SrBeAsH [P3m1], neutral arsenic vacancy defect, supercell size: 36 atoms, reference: pure elements by GGA-PBEsol (remark: doubtful) => formation energy 4.3 eV
Zr3NbC2N2 [P-6m2], W substituting for Nb, 1 in 4 by HSE06 => substitution energy 1.2 eV